germania (GeO$_2$) [Pna2$_1$], -1% [100] uniaxial strain; r²SCAN (remark: doubtful: two programs disagree under PBEsol); nearest-neighbor distance averaged over all atoms 1.741 Å; shortest center-to-vertex distance in the O coordination polyhedron 1.741 Å; longest O bond length in the first coordination shell 1.749 Å
Li$_4$Se$_3$S [P3m1], under +3.6% shear between [0001] and [11$\bar{2}$0]; HSE06; nearest-neighbor distance averaged over all atoms 2.479 Å
AgNa$_2$YCl$_6$ [R3], in the unit cell of KNa$_2$YCl$_6$; PBEsol; nearest-neighbor distance averaged over all atoms 2.597 Å; average Ag-site bond length (6 nearest neighbors) 3.099 Å
In2N [R-3m], on the lattice of Sc2N; r²SCAN+D3(BJ); nearest-neighbor distance averaged over all atoms 2.320 Å; average In-site bond length (3 nearest neighbors) 2.320 Å